Computed values

With HSE06, we obtain for In on Be's site in wurtzite BeO [P63mc] (charge +1) (remark: from a small supercell, whose images affect the defect strongly) an In self-force constant along the softest principal axis of 28.8 eV/Å², a middle eigenvalue of the on-site force-constant matrix of In of 31.0 eV/Å² and a maximum principal value of the onsite force-constant tensor Φii of the indium atom of 31.0 eV/Å².